Computed values

interstitial hydrogen in amorphous tin zinc oxide (Sn:Zn = 1:1), mean over samples
functional: DD-PBE0
remark: a learned potential made the glass; not checked against measurements
charge transition level ε(+1/-1) below the CBM using the lowest-energy site of each charge state (-1 state restricted to the hydride): -0.70 eV

gaseous Rh(EtCp)(CO), name: carbonyl(ethylcyclopentadienyl)rhodium
functional: G0W0@ωB97X-D3(BJ)//ωB97X-D3(BJ)
remark: not checked against measurements; a ground state's spin is unsure
electron binding energy of occupied level 19, numbered downward from the highest with degenerate levels taken together: 20.5 eV
electron binding energy of occupied level 20, numbered downward from the highest with degenerate levels taken together: 22.6 eV
electron binding energy of occupied level 21, numbered downward from the highest with degenerate levels taken together: 24.8 eV
electron binding energy of occupied level 22, numbered downward from the highest with degenerate levels taken together: 27.1 eV
electron binding energy of occupied level 23, numbered downward from the highest with degenerate levels taken together: 33.7 eV

SiH3 adsorbed on Si-terminated MnP-type RhSi(011) (axes b < a < c) precovered with 4.4 CH2CHCH2 per nm², 1.58 nm² cell
functional: RPBE//rev-vdW-DF2
remark: the same calculation in rev-vdW-DF2 missed its lab check on clean surfaces; an adsorbed state may be short-lived
shift in adsorption energy vs. the clean surface (positive if weaker): 0.86 eV

reaction SiHF2-SiH3 + NH2O⁻ (Si-Si cleavage, aqueous, Si cluster model), 3 further explicit waters, etchant at 1 mol/L, an alternative to the lowest path found, associative path
functional: ωB97M-V/C-PCM//B3LYP-D4
remark: this method missed its lab check; rough, as a constrained structure stands in for a saddle
Gibbs energy of activation at 25 °C taken as the largest increase from the reactants or any preceding minimum: 42.2 kJ mol⁻¹

Pca2₁ ZrO2 with Sc on 12.5% and W on 6.25% of the cation sites, stress-free, one quasi-random Zr26Sc4W2O64 cell, uniform polarization reversal with the polar and spacer layers swapping roles
functional: r2SCAN+rVV10
average displacement of the anions with respect to the cations: 0.527 angstrom
effective charge of an anion over its travel: -1.95 e

hydroxylated α-Al2O3(0001) with 15.3 bridging OH per nm², reaction O-H* + (O)2Zr(C5H5)(NMe2)* → (O)3Zr(C5H5)* + HNMe2 (later ligand exchange; following O-H* + ZrCp(NMe2)3 → O-Zr(C5H5)(NMe2)2* + HNMe2 and then O-H* + O-Zr(C5H5)(NMe2)2* → (O)2Zr(C5H5)(NMe2)* + HNMe2; the grafted Zr is bonded to three O of the surface), 1.37 nm² cell
functional: HSE06-D3(BJ)//r2SCAN+rVV10
remark: r2SCAN+rVV10 missed its lab check on barriers; a higher saddle may lie on the way; the proton has already passed before the step; the saddle may be that of another motion; the starting fragment isn't quite the equation's
activation energy Ea: 0.72 eV
reverse energy barrier from the product state before desorption: 0.10 eV
overall barrier for reaction and desorption, taken as the largest uphill energy difference from any earlier to any later state: 1.08 eV

N on O's site near the interface of SiO2 on the polar faces of Al0.25Ga0.75N, 1.3 Å into the amorphous SiO2 from interface 1, the metal face, (0001), of Al0.25Ga0.75N against SiO2, at a site bonded to 1 Ga + 2 Si
functional: HISS
remark: one site in one model; the same calculation in HSE06 missed its lab check
+1/0 CTL relative to the Al0.25Ga0.75N VBM: 0.47 eV
0/-1 CTL relative to the Al0.25Ga0.75N VBM: 2.11 eV

gas-phase ion-pair formation e⁻ + SbMe2(tBu) → SbMe(tBu)⁺ + CH3⁻ + e⁻
functional: B2GP-PLYP-D3(BJ)//ωB97X-D3(BJ)
remark: not checked against measurements
minimum energy thermochemically required for the reaction at 0 K: 9.69 eV

zincblende InP (space group F-43m, No. 216), Ga on the P site (GaP), charge +3, spin 1/2, about Cs symmetry, nucleus: In with 4 P at 2.53 to 2.63 Å, 3.66 Å from the atom with the most spin, mean of 2 alike
functional: r2SCAN on HSE06 geometries
remark: this charge is never the stable one; the isotropic part lacks core polarization; in a test radical the isotropic part was over 25% off the all-electron value
A_iso(¹¹⁵In): 26.3 MHz
axial hyperfine parameter b for indium-115 (with A∥ = a + 2b): 1.61 MHz

reaction Ti(NH3)CpCl* → Ti(HCl)(NH2)(Cp)* on N/Ti-terminated TiN(100)
functional: RPBE//rev-vdW-DF2
remark: this method puts whole depositions too far uphill
ΔE of reaction with adsorbates at infinite separation: 3.20 eV

clean bixbyite In2O3(111) surface, etch step *InCl + HCl(g) → *InCl-Cl + H (on 1 O) (HCl splitting its H-Cl bond; once the site has reacted with 1 HCl), 1.78 nm² cell
functional: r2SCAN+rVV10
remark: not checked against measurements; no saddle was found; the barrier from the intact adsorbed state is unknown
activation energy Ea referenced to the path's starting point: 0.00 eV

cubic diamond (C), substitutional W atom (WC), net spin 1 μB at charge -1 and 0 μB at charge -2, in a metastable form at charge -1
functional: DD-r2SCAN
remark: such values missed their lab check
photoluminescence linewidth at 0 K for recombination of a conduction-band electron with the defect in charge state -1: 0.29 eV
photoluminescence linewidth at 0 K for recombination of a valence-band hole with the defect in charge state -2: 0.22 eV

amorphous Ga2O3, O atom (bonded to 3 Ga; 3.61 Å from the defect) at interstitial H (charge +1; as a hydroxyl; nearest metals Ga at 2.5 Å, Ga at 2.5 Å, Ga at 2.7 Å, Ga at 2.9 Å and Ga at 3.1 Å)
functional: HSE06 on r2SCAN geometries
remark: such values missed their lab check; a learned potential made the glass
¹⁷O NMR quadrupolar coupling parameter C_Q: 6.59 MHz

S replacing Si at the NiSi2(111)/TiN(111) coincidence interface (Si-terminated NiSi2, N-terminated TiN), substituting for Si 1.5 Å from the interface plane, one solute atom per 0.88 nm², matched at 7:12 surface cells, rotated by 10.9°, TiN strained by -2.8% and -2.8%
functional: DFT-r2SCAN
remark: not checked against measurements; an idealized interface, with no sites tried inside the TiN
energy of the segregated solute minus that of the solute on a substitutional site in bulk NiSi2: -0.67 eV

decomposition step of surface-bound cyclic CH(CH2CH3)CH2CH2CH2CH2 to cyclic C(CH2CH3)CH2CH2CH2CH2 plus adsorbed H on Al/Ru-terminated RuAl(110)
functional: harmonic transition-state theory on RPBE//rev-vdW-DF2
log10(k_rev/s⁻¹) at 300 °C, per site at unit coverages: 6.3
log10 of the reactive sticking probability at 300 °C: -16.8

gaseous IrH(CH3O)(hfac)(CO)2, hfac: hexafluoroacetylacetonate
functional: ωB97X-D3(BJ)
net dipole moment: 2.73 D

the reaction SiF* → F* + Si* on Si-terminated NbSi2(10-12) precovered with 13.7 Si per nm², 1.53 nm² cell
functional: RPBE//rev-vdW-DF2
remark: the surface itself rearranges; the layer has a lower arrangement that the search missed
ETS − EIS, with the adsorbed reactant as initial state: 0.65 eV
Ea of the reverse step, with the products adsorbed apart as the reference: 0.98 eV

amorphous In-Zn oxide (In:Zn = 5:1), In atom (bonded to 7 O; 3.78 Å from the defect) at an O vacancy (charge 0; the missing O was bonded to 3 In and 1 Zn; nearest metals In at 2.1 Å, Zn at 2.1 Å, In at 2.1 Å, In at 2.4 Å and In at 3.8 Å)
functional: DFT-r2SCAN
remark: not checked against measurements; a learned potential made the glass; it may ionize in a larger cell; with the core hole its sign may differ
initial-state In 1s binding energy relative to the average for indium in the defect-free film: 0.25 eV
defect-induced initial-state shift in the In 1s binding energy of the same atom: 0.00 eV

wet-etch reaction in which aqueous OH⁻ breaks the Ge-Ge bond of germanium modeled as a Ge(GeH3)2F-GeH3 cluster, 3 further explicit waters, etchant at 1 mol/L, associative path
functional: ωB97M-V/SMD//B3LYP-D4
remark: this method missed its lab check
reactant complex (RC) electronic energy relative to infinitely separated reactants: -36.1 kJ mol⁻¹
electronic energy of INT1 (adduct) relative to the isolated reactants: -73.1 kJ mol⁻¹
relative electronic energy of the second intermediate (bond cleaved, new group at the center, separated reactants set to zero): -12.2 kJ mol⁻¹
electronic energy of the hydrogen-transfer transition state (TS3) referenced to the infinitely separated reactants: 29.3 kJ mol⁻¹
ΔE_elec of the product complex vs. separated reactants: -50.3 kJ mol⁻¹

amorphous oxide of Ga and Zn in the atomic ratio 1:2, Zn atom (bonded to 4 O at 1.91 to 2.11 Å) (the lower in coupling of 2 such), defect-free, quenched sample 5
functional: r2SCAN with semicore states
remark: such values missed their lab check; a learned potential made the glass
⁶⁷Zn quadrupole coupling constant (C_Q): -18.7 MHz

N vacancy near the interface of SiO2 on Si3N4 (model 2), 0.0 Å into the amorphous Si3N4 from interface 1
functional: DFT-r2SCAN
remark: one site in one model; shallow levels aren't counted; its rebonding leaves an atom further out short of a bond
thermodynamically stable charge state with EF at the valence band maximum of amorphous Si3N4: 1 e
q(EF = E_CBM), a-Si3N4: -1 e

Al(C2H5)2I on Al/Cu-terminated η2-CuAl(001) (axis setting b < c < a)
functional: rev-vdW-DF2
remark: this method missed its lab check
adsorption energy (negative values indicate binding): -1.91 eV
ΔE_form (ref. Al(s), CH4(g), HI(g), H2(g)): -0.07 eV

hydroxylated m-HfO2(-111) with terminal and bridging OH coverages of 2.3 and 2.3 nm⁻², surface O atom (bonded to Hf, and to W of the adsorbate; accepting an H bond from O; level with the adsorbate-free surface's top heavy atom) beside the adsorbed product of the step O-H* + W(NtBu)2(NMe2)2 → O-W(NtBu)2(NMe2)* + HNMe2, coverage 0.76 per nm²
functional: r2SCAN+rVV10
remark: the product may have lower forms
O–Hf bond length: 2.07 angstrom
length of the O-W bond to the adsorbed species: 1.86 angstrom
H-bond distance as acceptor, measured to the H on the donor O: 1.91 angstrom

gaseous AuCl(PF3), name: chloro(trifluorophosphine)gold
functional: CCSD(T)//ωB97X-D3(BJ)
remark: not checked against measurements
vertical ionisation energy (VIE): 10.40 eV
adiabatic ionization energy (AIE): 10.25 eV
vertical electron affinity EA_v: 0.25 eV
EA_ad: 0.89 eV
anion VDE: 3.80 eV